Simulation summary

The (100) surface of GaAl2As3 (Cmc21) (12.0 Å film) was studied in PBEsol, where its EA equals 4.05 eV.
Ta₃V₃N₁₀ (Amm2) was studied in MACE-MPA-0 (machine-learned potential) (remark: doubtful: the cell and its end members may not have kept one structure), where its ΔE_mix vs. Cmcm Ta₃N₅ and Cmcm V₃N₅ equals 32.54 meV atom⁻¹.
Within PBEsol, CdSiP2 (I-42d) is found to have a harmonic mean of the directional hole effective masses of 0.262 m₀. Measurements on CdSiP2 (I-42d) find a hole mass of 0.7 m_e (chalcopyrite).
Within HSE06, the Nᵢ⁰ defect in TiPt₆Ga (P4/mmm) (32-atom cell, from the pure elements) (remark: doubtful: it includes the strain energy of another functional's geometry) is found to have a formation energy of 2.82 eV.
LiNbO3-type ZnTiO3 (R3c) was studied in PBEsol, where its lattice constant a equals 5.071 Å and its length of lattice vector c equals 13.72 Å. In the lab, it shows a = 5.095, c = 13.718 Å (LiNbO3 type).
Within r2SCAN, Mg₂GaPN₄ (Pmn2₁) is found to have a V/N of 11.0 Å³ per atom.
Within PBEsol, the Y_Ba defect (10-fold site) in Ba₄OBr₆ (P6₃mc) (1 in 16) is found to have a cell spin magnetic moment of 0.990 μB.
Within HISS, TlCdInBr₆ (112̄0) (P312) (10.5 Å film) is found to have a calculated smallest direct gap of 4.390 eV.
Ni9In2Sn (P4/mmm) was studied in PBEsol, where its degree of spin polarisation around EF equals -19.49 % and its maximum site-projected spin moment equals 0.222 μB.
The S_F defect in ordered Hf₀.₅Ti₀.₅F₃ (Fm3̄m) (1 in 24) was studied in HSE06, where its cell spin magnetic moment equals 7 μB and its maximum site-projected spin moment equals 1.688 μB.
Within PBEsol, Zr₂S₃ (C2/m) is found to have a DOS within ~0.2 eV of EF of 0.446 states/eV per atom.
Within MS-B86bl, the Pd_Co⁰ defect in V₆CoPd (Pm3̄) (32-atom cell, from the pure elements) (remark: doubtful: it includes the strain energy of another functional's geometry) is found to have a formation energy of -0.11 eV.
The (11-20) surface of CaLaPd4Ge2 (P-6m2) (8.7 Å film) was studied in HSE06, where its E_vac − EF equals 3.90 eV.
MnPt₂Cu₆ (100) (C2/m) (15.8 Å film) was studied in r2SCAN (remark: not the ground state), where its DOS within ~0.2 eV of EF equals 0.331 states/eV per atom, its degree of spin polarisation around EF equals -12.06 % and its maximum site-projected spin moment equals 3.993 μB.
Within r2SCANh, Fr₅RbH₂Cl₄ (Cm) (close pair) is found to have a calculated largest energy gap near the Fermi level of 3.663 eV and a calculated energy separation between the highest filled and lowest empty states of 3.663 eV.
HfTiSnSe₃S₃ (Cm) was studied in r2SCANh, where its calculated bandgap equals 1.03 eV.